Co3Ir3Al5Ge in Cmm2 | MACE-MPA-0 (machine-learned potential) | bulk modulus 226 GPa